First-principles data

[PBE] Ni2In3 in P-3m1, neutral Ni vacancy, 30-atom cell, Ni-rich (remark: doubtful: it includes the strain energy of another functional's geometry): formation energy = 0.4 eV
[optB88-vdW] ordered WGe₀.₇₅Si₁.₂₅ in #38, V_Si× (next to 1 Ge, 4 Si and 5 W), 24-atom cell, from the pure elements (remark: doubtful: it includes the strain energy of another functional's geometry): formation energy = 1.8 eV
[PBE] Al₄BAs₅ in #8, V_As× (site 2 of 5), 30-atom cell, from the pure elements (remark: doubtful): formation energy = 2.9 eV
[LDA] ordered Ge₀.₅Si₂.₅N₄ in #82, V_Si× (site 1 of 2), 28-atom cell, from the pure elements: formation energy = 11.5 eV
[WC] ordered AlP₀.₆As₀.₄ in #8, V_As× (site 2 of 2), 30-atom cell, from the pure elements (remark: doubtful: it includes the strain energy of another functional's geometry): formation energy = 3.5 eV
[LDA] Ti₂CN in #166, C_N×, under +1.5% of biaxial strain in the (0001) plane ({111} on the underlying cubic axes), 28-atom cell, from the pure elements: formation energy = 2.5 eV
[SevenNet-0 (machine-learned potential)] Hf₂Si₃C₅ in #156, V_Si× (site 3 of 3), 30-atom cell, from the pure elements: formation energy = 8.4 eV
[r2SCAN+D3(BJ)-ATM] ordered Sn₀.₂₅Ge₀.₇₅ in #31, V_Ge× (site 5 of 6), 32-atom cell, Sn-rich: formation energy = 1.9 eV